First-principles data

a short-circuited WSi₂(110)/wurtzite AlN(0001)/WSi₂(110) capacitor (8 cation planes thick, tetragonal WSi2 strained to fit the film, abrupt single-domain model) was studied in RPBE on r2SCAN+rVV10 geometries (remark: the same calculation in HSE06 missed its lab check; an electrode reconstructed), where its n-type SBH (polarization away from the interface) equals 2.29 eV, its n-type SBH (polarization into the interface) equals 2.61 eV, its hole barrier height for polarization directed away from the interface equals 2.06 eV and its Φ_p (P pointing toward the interface) equals 1.73 eV.
Within spin-polarized r2SCAN+rVV10 on geometries relaxed without spin, a tetragonal KNbO₃(001) film (space group P4mm) between two short-circuited MoO₂-terminated SrMoO₃(001) electrodes (17 cation planes with KO outermost, SrMoO₃ (Pm-3m perovskite) strained to the film's in-plane cell, sharp-interface monodomain model) (remark: the same calculation in HSE06 missed its lab check; sensitive to the k-mesh; carriers spilled into the film in r2SCAN+rVV10, so barriers and fields reflect a pinned band edge, not the interface) is found to have an n-type SBH (polarization away from the interface) of 0.06 eV, an n-type SBH (polarization into the interface) of -0.46 eV, a hole barrier height for polarization directed away from the interface of 1.92 eV and a Φ_p (P pointing toward the interface) of 2.43 eV.
an orthorhombic (Pca2_1) Hf₀.₅Zr₀.₅O₂(111) ferroelectric capacitor with Ru(0001) electrodes at zero bias (6 cation planes thick, ordered alloy, hcp Ru strained to fit the film, abrupt single-domain model, polarization counted from cubic fluorite, with 1 O removed for each outermost cation at its top interface, polarized toward the top interface) was studied in PBEsol on r2SCAN+rVV10 geometries (remark: the same calculation in HSE06 missed its lab check), where its n-type SBH (polarization away from the interface) equals 1.46 eV, its n-type SBH (polarization into the interface) equals 1.22 eV, its hole barrier height for polarization directed away from the interface equals 2.55 eV and its Φ_p (P pointing toward the interface) equals 2.78 eV.
Within TASK on r2SCAN+rVV10 geometries, a shorted capacitor of polar (Pca21) Hf0.5Zr0.5O2 (001) between Mo(110) electrodes (8 cation planes thick, ordered alloy, bcc Mo strained to fit the film, abrupt single-domain model, polarization counted from cubic fluorite, with W in place of all the outermost cations and 1 O added for each outermost cation at its top interface, polarized away from the top interface) (remark: the same calculation in HSE06 missed its lab check; the film became distorted at an interface) is found to have an n-type SBH (polarization away from the interface) of 2.69 eV, an n-type SBH (polarization into the interface) of 1.79 eV, a hole barrier height for polarization directed away from the interface of 2.67 eV and a Φ_p (P pointing toward the interface) of 3.57 eV.
Within HSE06 band edges on the r2SCAN+rVV10 line-up, a tetragonal PbTiO₃(001) film (space group P4mm) between two short-circuited SrO-terminated SrRuO₃(001) electrodes (13 cation planes thick, ending in TiO2, cubic perovskite SrRuO3 strained to fit the film, abrupt single-domain model, polarity named as it started) (remark: this method missed its lab check; the film lost most of its polarization as it relaxed; sensitive to spin) is found to have an n-type SBH (polarization away from the interface) of 1.51 eV, an n-type SBH (polarization into the interface) of 0.97 eV, a hole barrier height for polarization directed away from the interface of 1.25 eV and a Φ_p (P pointing toward the interface) of 1.79 eV.
a tetragonal BaTiO₃(001) film (space group P4mm) between two short-circuited SrO-terminated SrIrO₃(001) electrodes (17 cation planes with TiO₂ outermost, SrIrO₃ (Pm-3m perovskite) strained to the film's in-plane cell, sharp-interface monodomain model) was studied in TASK on r2SCAN+rVV10 geometries (remark: the same calculation in HSE06 missed its lab check), where its n-type SBH (polarization away from the interface) equals 1.35 eV, its n-type SBH (polarization into the interface) equals 0.65 eV, its hole barrier height for polarization directed away from the interface equals 1.26 eV and its Φ_p (P pointing toward the interface) equals 1.96 eV.
Within LDA on r2SCAN+rVV10 geometries, the short-circuited TaC(111)/wz-Al₀.₆₇Sc₀.₃₃N(0001)/TaC(111) heterostructure with each electrode terminated by its Ta plane (8 cation layers thick, ordered alloy with minority cations in zigzag chains, rock-salt TaC strained to match the film, abrupt interfaces, single domain) (remark: the same calculation in HSE06 missed its lab check; carriers spilled into the film in r2SCAN+rVV10, so barriers and fields reflect a pinned band edge, not the interface) is found to have an n-type SBH (polarization away from the interface) of 0.64 eV, an n-type SBH (polarization into the interface) of -0.45 eV, a hole barrier height for polarization directed away from the interface of 1.74 eV and a Φ_p (P pointing toward the interface) of 2.83 eV.
Within HSE06 band edges on the r2SCAN+rVV10 line-up, an MFM capacitor at 0 V (ferroelectric: tetragonal P4mm PbTiO₃ (001), both electrodes: Pt (001)) (13 cation planes thick, ending in TiO2, fcc Pt strained to fit the film, abrupt single-domain model) (remark: this method missed its lab check; a band edge is near the Fermi level in r2SCAN+rVV10, so carriers may spill into the film) is found to have an n-type SBH (polarization away from the interface) of 1.27 eV, an n-type SBH (polarization into the interface) of 0.74 eV, a hole barrier height for polarization directed away from the interface of 1.65 eV and a Φ_p (P pointing toward the interface) of 2.18 eV.
Within LDA on r2SCAN+rVV10 geometries, a shorted capacitor of polar (Pca21) ZrO2 (001) between O-ended RuO2(100) electrodes (8 cation planes thick, rutile RuO2 strained to fit the film, abrupt single-domain model, polarization counted from cubic fluorite, polarity named as it started) (remark: the same calculation in HSE06 missed its lab check; the film's middle turned into the tetragonal phase; an electrode reconstructed; sensitive to spin) is found to have an n-type SBH (polarization away from the interface) of 2.27 eV, an n-type SBH (polarization into the interface) of 2.34 eV, a hole barrier height for polarization directed away from the interface of 1.75 eV and a Φ_p (P pointing toward the interface) of 1.68 eV.
a tetragonal BaTiO₃(001) film (space group P4mm) between two short-circuited RuO₂-terminated SrRuO₃(001) electrodes (17 cation planes thick, ending in BaO, cubic perovskite SrRuO3 strained to fit the film, abrupt single-domain model, with Ca in place of all the outermost cations at its top interface, polarized away from the top interface) was studied in r2SCAN+rVV10 (remark: the same calculation in HSE06 missed its lab check; sensitive to spin; a band edge is near the Fermi level in r2SCAN+rVV10, so carriers may spill into the film), where its n-type SBH (polarization away from the interface) equals 1.06 eV, its n-type SBH (polarization into the interface) equals 0.30 eV, its hole barrier height for polarization directed away from the interface equals 1.14 eV and its Φ_p (P pointing toward the interface) equals 1.91 eV.
a short-circuited RhAl(110)/wurtzite AlN(0001)/RhAl(110) capacitor (8 cation layers thick, CsCl-type RhAl strained to match the film, abrupt interfaces, single domain) was studied in RPBE on r2SCAN+rVV10 geometries (remark: the same calculation in HSE06 missed its lab check; the electrode is strained by up to 6.4%; sensitive to the k-mesh), where its n-type SBH (polarization away from the interface) equals 2.70 eV, its n-type SBH (polarization into the interface) equals 2.55 eV, its hole barrier height for polarization directed away from the interface equals 1.63 eV and its Φ_p (P pointing toward the interface) equals 1.78 eV.
a shorted capacitor of polar (Pca21) HfO2 (001) between Ag(111) electrodes (8 cation planes thick, fcc Ag strained to fit the film, abrupt single-domain model, polarization counted from cubic fluorite) was studied in r2SCAN+rVV10 (remark: the same calculation in HSE06 missed its lab check), where its n-type SBH (polarization away from the interface) equals 2.62 eV, its n-type SBH (polarization into the interface) equals 2.27 eV, its hole barrier height for polarization directed away from the interface equals 2.33 eV and its Φ_p (P pointing toward the interface) equals 2.68 eV.
a shorted capacitor of tetragonal (P4mm) BaTiO3 (001) between Pt(001) electrodes (17 cation planes thick, ending in BaO, fcc Pt strained to fit the film, abrupt single-domain model) was studied in LDA on r2SCAN+rVV10 geometries (remark: the same calculation in HSE06 missed its lab check), where its n-type SBH (polarization away from the interface) equals 0.42 eV, its n-type SBH (polarization into the interface) equals 0.78 eV, its hole barrier height for polarization directed away from the interface equals 1.36 eV and its Φ_p (P pointing toward the interface) equals 1.01 eV.
Within LDA on r2SCAN+rVV10 geometries, the short-circuited NiSi₂(111)/wz-Al₀.₆₇Sc₀.₃₃N(0001)/NiSi₂(111) heterostructure with each electrode terminated by its Si plane (8 cation planes thick, ordered alloy with zigzag chains of the rarer cation, fluorite-type NiSi2 strained to fit the film, abrupt single-domain model) (remark: the same calculation in HSE06 missed its lab check) is found to have an n-type SBH (polarization away from the interface) of 0.88 eV, an n-type SBH (polarization into the interface) of 0.96 eV, a hole barrier height for polarization directed away from the interface of 1.88 eV and a Φ_p (P pointing toward the interface) of 1.80 eV.
a (001)-oriented polar orthorhombic Hf₀.₅Zr₀.₅O₂ film (space group Pca2_1) between two short-circuited IrAl(110) electrodes (8 cation layers thick, ordered alloy, CsCl-type IrAl strained to match the film, abrupt interfaces, single domain, polarization relative to cubic fluorite) was studied in RPBE on r2SCAN+rVV10 geometries (remark: the same calculation in HSE06 missed its lab check), where its n-type SBH (polarization away from the interface) equals 1.98 eV, its n-type SBH (polarization into the interface) equals 1.99 eV, its hole barrier height for polarization directed away from the interface equals 2.19 eV and its Φ_p (P pointing toward the interface) equals 2.18 eV.
the short-circuited CoSi₂(111)/wz-ZnO(0001)/CoSi₂(111) heterostructure with each electrode terminated by its Si plane (CaF₂-structure CoSi₂ strained onto a film of 8 cation planes, atomically abrupt contacts, single-domain state) was studied in PBEsol with a finer k-mesh on r2SCAN+rVV10 geometries (remark: the same calculation in HSE06 missed its lab check; an electrode reconstructed; carriers spilled into the film in r2SCAN+rVV10, so barriers and fields reflect a pinned band edge, not the interface), where its n-type SBH (polarization away from the interface) equals -1.18 eV, its n-type SBH (polarization into the interface) equals -0.29 eV, its hole barrier height for polarization directed away from the interface equals 1.88 eV and its Φ_p (P pointing toward the interface) equals 1.00 eV.
a ferroelectric Pca2_1 ZrO₂(001) film sandwiched between Ta-terminated TaC(111) electrodes under short-circuit conditions (film thickness 8 cation planes, misfit strain taken up by rock-salt TaC, sharp interfaces, no domain walls, P measured from cubic fluorite) was studied in PBEsol on r2SCAN+rVV10 geometries (remark: the same calculation in HSE06 missed its lab check), where its n-type SBH (polarization away from the interface) equals 0.76 eV, its n-type SBH (polarization into the interface) equals 1.29 eV, its hole barrier height for polarization directed away from the interface equals 3.11 eV and its Φ_p (P pointing toward the interface) equals 2.57 eV.
a shorted capacitor of polar (Pca21) HfO2 (001) between Ti-ended TiN(111) electrodes (6 cation planes thick, rock-salt TiN strained to fit the film, abrupt single-domain model, polarization counted from cubic fluorite) was studied in RPBE on r2SCAN+rVV10 geometries (remark: the same calculation in HSE06 missed its lab check; the film is so thin that its interfaces distort its middle), where its n-type SBH (polarization away from the interface) equals 1.04 eV, its n-type SBH (polarization into the interface) equals 1.13 eV, its hole barrier height for polarization directed away from the interface equals 3.51 eV and its Φ_p (P pointing toward the interface) equals 3.42 eV.
an MFM capacitor at 0 V (ferroelectric: tetragonal P4mm PbTiO₃ (001), both electrodes: V (001)) (16 cation planes thick, ending in TiO2 below and PbO above, bcc V strained to fit the film, abrupt single-domain model, polarized toward the top interface) was studied in spin-polarized r2SCAN+rVV10 on geometries relaxed without spin (remark: the same calculation in HSE06 missed its lab check; the electrode is strained by up to 7.9%; carriers spilled into the film in r2SCAN+rVV10, so barriers and fields reflect a pinned band edge, not the interface), where its n-type SBH (polarization away from the interface) equals -0.05 eV, its n-type SBH (polarization into the interface) equals 0.05 eV, its hole barrier height for polarization directed away from the interface equals 2.12 eV and its Φ_p (P pointing toward the interface) equals 2.02 eV.
an MFM capacitor at 0 V (ferroelectric: tetragonal P4mm PbTiO₃ (001), both electrodes: Al (001)) (17 cation planes thick, ending in TiO2, fcc Al strained to fit the film, abrupt single-domain model) was studied in TASK on r2SCAN+rVV10 geometries (remark: the same calculation in HSE06 missed its lab check; sensitive to the k-mesh; carriers spilled into the film in r2SCAN+rVV10, so barriers and fields reflect a pinned band edge, not the interface), where its n-type SBH (polarization away from the interface) equals -0.07 eV, its n-type SBH (polarization into the interface) equals -0.21 eV, its hole barrier height for polarization directed away from the interface equals 2.56 eV and its Φ_p (P pointing toward the interface) equals 2.70 eV.
Within PBEsol on r2SCAN+rVV10 geometries, a short-circuited metal-insulator-metal stack (metal: Au(111), insulator: wurtzite AlN(0001)) (8 cation layers thick, fcc Au strained to match the film, abrupt interfaces, single domain) (remark: the same calculation in HSE06 missed its lab check; the electrode is strained by up to 6.6%) is found to have an n-type SBH (polarization away from the interface) of 3.54 eV, an n-type SBH (polarization into the interface) of 2.49 eV, a hole barrier height for polarization directed away from the interface of 0.66 eV and a Φ_p (P pointing toward the interface) of 1.70 eV.
a shorted capacitor of tetragonal (P4mm) KNbO3 (001) between Ag(001) electrodes (16 cation planes thick, ending in NbO2 below and KO above, fcc Ag strained to fit the film, abrupt single-domain model, polarized toward the top interface) was studied in HSE06 band edges on the r2SCAN+rVV10 line-up (remark: this method missed its lab check; sensitive to the k-mesh; carriers spilled into the film in r2SCAN+rVV10, so barriers and fields reflect a pinned band edge, not the interface), where its n-type SBH (polarization away from the interface) equals -0.38 eV, its n-type SBH (polarization into the interface) equals 0.89 eV, its hole barrier height for polarization directed away from the interface equals 3.29 eV and its Φ_p (P pointing toward the interface) equals 2.03 eV.
Within PBEsol with a finer k-mesh on r2SCAN+rVV10 geometries, an orthorhombic (Pca2_1) Hf₀.₅Zr₀.₅O₂(001) ferroelectric capacitor with W(110) electrodes at zero bias (8 cation layers thick, ordered alloy, bcc W strained to match the film, abrupt interfaces, single domain, polarization relative to cubic fluorite, 1/6 extra O per outermost cation at the top interface, P pointing toward that interface) (remark: the same calculation in HSE06 missed its lab check) is found to have an n-type SBH (polarization away from the interface) of 1.38 eV, an n-type SBH (polarization into the interface) of 1.61 eV, a hole barrier height for polarization directed away from the interface of 2.67 eV and a Φ_p (P pointing toward the interface) of 2.44 eV.
Within PBEsol on r2SCAN+rVV10 geometries, a short-circuited capacitor of tetragonal P4mm PbTiO₃(001) with Ir-terminated IrAl(001) electrodes (16 cation planes thick, ending in TiO2 below and PbO above, CsCl-type IrAl strained to fit the film, abrupt single-domain model, polarized toward the top interface) (remark: the same calculation in HSE06 missed its lab check; the electrode is strained by up to 8.3%) is found to have an n-type SBH (polarization away from the interface) of 0.62 eV, an n-type SBH (polarization into the interface) of 0.59 eV, a hole barrier height for polarization directed away from the interface of 1.08 eV and a Φ_p (P pointing toward the interface) of 1.11 eV.